DFT results

- Ca2AuCu3Ge4 (P-4m2), In substituting for Au, 1 in 4: r²SCAN (remark: doubtful) ΔE_sub 0.41 eV
- LiO2(001) (Pbca), 7.4 Å thin film: GGA-PBEsol electron affinity χ 4.45 eV
- Au2BaSe4Si (I222), Ga dopant on a Si site, on 1 of 4 sublattice sites: PET-OMAD-S (machine-learned potential) ΔE_sub -0.21 eV
- PbSn3Se4 (Cmmm), neutral Pb vacancy, 32-atom cell, from the pure elements: r²SCAN formation energy E_f 1.35 eV